Q: What does r2SCAN on r2SCAN+rVV10 geometries give for a free-standing (101) slab of polar orthorhombic (Pca21) Hf0.5Zr0.5O2 with 8 cation layers (c as the polar axis, Hf and Zr alternating plane by plane, 2 O removed from each face of the 37 Å² slab cell with 2 F added for each one) (remark: not checked against measurements; includes the effect of the field from its faces' net charge; it may have no barrier to the lower form; only metastable)?
A: The excess energy over the bulk monoclinic (P21/c) polymorph and free HF and H2O molecules at 0 K is -53.2 meV per cation.

Q: What does PBEsol give for BeTe (beryllium telluride) (F-43m) (under (111)[1-10] shear, all other stress components relaxed) (remark: not checked against measurements)?
A: The engineering shear strain γ at the ideal shear strength is 38.5 %.

Q: What does HSE06 on r2SCAN+rVV10 geometries give for tetragonal (P42/nmc) ZrO2 with uncompensated O vacancies on 1.56% of the O sites (lattice-matched to the (001) plane of the polar phase at -2% biaxial strain, in its own lowest-energy orientation, Zr32O63 supercell) (remark: the same calculation in r2SCAN+rVV10 missed its lab check)?
A: The energy difference from the polar Pca2_1 film, E − E_film(Pca2_1) is 17.7 meV per formula unit.

Task: estimate the binary-encounter-Bethe (BEB) theory on G0W0 levels//ωB97X-D3(BJ) result for gaseous WO2Cl (name: chlorodioxotungsten) (remark: not checked against measurements).
Answer: σ_max (total electron-impact ionization) 10.6 Å² and electron ionization (EI) cross-section peak energy 83 eV

Q: What does HSE06 at r2SCAN's lattice give for a Cl–P defect pair (Cl_Te–P_Te) in ZnTe (zinc telluride) (F-43m) (Cs-symmetric defect, net charge 0)?
A: The average P–Zn bond length (4 bonds of the defect P, 64-site supercell, single k-point) is 2.325 Å and the average Cl–Zn bond length (3 bonds of the defect Cl, 64-site supercell, single k-point) is 2.592 Å.

Q: What does B3LYP-D4/C-PCM give for the earliest first-order saddle point in the aqueous F⁻ cleavage of the Si-Si linkage of SiF3-SiH2OH, a cluster representing silicon (3 further explicit waters, etchant at 1 mol/L, associative path; at this point: Si-F forms)?
A: The Si–Si(leaving group) distance is 2.347 Å, the magnitude of the imaginary vibrational frequency is 47 cm^-1, the d(Si–F) of the forming bond is 2.808 Å and the forming bond–leaving group bond angle is 75 deg.

Q: What does r2SCAN ΔSCF on HSE06 geometries give for a Si atom (bonded to 1 H at 1.48 Å, 1 N at 1.77 Å and 2 C at 1.91 to 1.92 Å; 3.4 Å from the defect's centre; 0.7 Å into the 4H-SiC from the interface) at interstitial H (charge +1; at the interface) in a stack of (11-20) 4H-SiC with a nitrided SiO2 dielectric (remark: atoms' shifts narrowly missed their lab check; one small model of the interface; the frozen core made Si's shifts 12% too large in test molecules)?
A: The Si 2p binding energy shift with respect to the same atom without the defect is 0.52 eV.

Q: What does RPBE//r2SCAN+rVV10 give for originally adsorbate-free Si(111) in the (2×2) adatom/rest-atom reconstruction, with 7.8 F nm⁻² added by adsorption (surface area of 1.53 nm² per cell) (remark: a rebuilt layer, which a real surface needn't reach; r2SCAN+rVV10 missed its lab check on level shifts)?
A: The shift of the vacuum level from the unmodified surface, relative to the potential deep in the slab is 1.16 eV.

Task: estimate the r2SCAN with HSE06 band edges result for a C interstitial defect in GaAl3P4 (P-43m) (alloy with ordered site occupancies) (remark: a lower state may be missing).
Answer: trap level E_t − E_v (+1/0) 0.83 eV and donor ionization energy (+1/0) 1.48 eV

Task: estimate the HSE06 ΔSCF on r2SCAN+rVV10 geometries result for a surface O atom (bonded to 2 H and 2 La; donating 2 H bonds to O; 0.3 Å above the adsorbate-free surface's top heavy atom) beside intact adsorbed hexafluoroacetylacetone (enol) on hydroxylated (0001) surface of hexagonal La2O3 with 10.0 OH groups per nm² (at a coverage of 0.83/nm²) (remark: its lab check passed, but had no case like this; one of several forms of this termination; the surface is metastable, as it has a lower form; the substrate's O line converged slowly; a bond of the surface opens; a little less sure, as it converged slowly).
Answer: O 1s CLS relative to the substrate component 4.58 eV

Task: estimate the r2SCAN on r2SCAN+rVV10 geometries result for a free-standing (101) film of 6 cation layers cut from anatase (I41/amd) TiO2 (2×1 cell, bare, doped with 1 La for Ti and 1 F for O per 39 Å² cell, dopants in the outermost cation layer) (remark: the same calculation in r2SCAN+rVV10 missed its lab check).
Answer: ΔE_seg referenced to the film's central layers (negative if exothermic) -1.700 eV per La

Task: estimate the PBEsol result for the band of the O-H stretch of OH bonded to Hf and Zn (one mode per cell) at the reacting site after the step Hf-O-H* + ZnEt2 → Hf-O-ZnEt* + C2H6 (earlier: HfCl4 binds at O-H and loses Cl as HCl, then H2O replaces the grafted group's Cl with OH, releasing HCl (three times)) on alpha-cristobalite SiO2 (101) surface carrying 4.9 × 10¹⁴ single silanols/cm² (in-plane cell area of 1.6 nm²) (remark: such values missed their lab check in r2SCAN+rVV10; another conformer than in r2SCAN+rVV10; the product may have lower forms).
Answer: harmonic frequency 3764 cm^-1

Task: estimate the LAK on r2SCAN geometries result for an O atom (bonded to 2 In and 2 Ga at 1.91 to 2.33 Å) in indium gallium oxide (amorphous, 2 In per 1 Ga) (quenched structure 8, no defects) (remark: such values missed their lab check; a learned potential made the glass).
Answer: ¹⁷O quadrupolar coupling constant C_Q 1.48 MHz

Task: estimate the r2SCAN+rVV10 result for Mo(110)-supported Mn6 cluster (no reaction with the surface) (remark: this method missed its lab check).
Answer: energy of the non-flat (heaped or upright) geometry referenced to the flat-lying geometry 1.41 eV

Task: estimate the HSE06 ΔSCF on r2SCAN geometries result for an O atom (of a hydroxyl; neighbours Ga at 2.01 Å (which has 5 O), Zn at 2.02 Å (5 O), Ga at 2.21 Å (5 O); H at 0.976 Å; 0.98 Å from the defect) at two interstitial H from a split H2 (charge 0; as one H on metal and a hydroxyl; the metals nearest to either H are Zn at 1.6 Å, Ga at 2.4 Å, Zn at 2.5 Å, Ga at 2.6 Å and Zn at 2.7 Å) in amorphous InGaZnO4 of low density (5.53 g/cm³) (remark: a learned potential made the glass).
Answer: O 1s chemical shift in binding energy, referenced to the average of all O sites in the defect-free film 1.40 eV

Q: What does r2SCAN on r2SCAN+rVV10 geometries give for a C atom (bonded to H, C and N; one of 2 alike) of intact adsorbed 1,3-dimethylimidazol-2-ylidene on bare (0001)-oriented cobalt surface (at a coverage of 1.19/nm²)?
A: The ground-state q_Bader(C) is 0.38 e.